Calculated properties

- Pd7Ti (I4/mmm): DFT (PBEsol) lowest ω_opt(Γ) (< 0 if imaginary) 109.7 cm^-1
- GaPtSr (P6_3/mmc): SevenNet-l3i5 (machine-learned potential) lowest ω_opt(Γ) (< 0 if imaginary) 41.94 cm^-1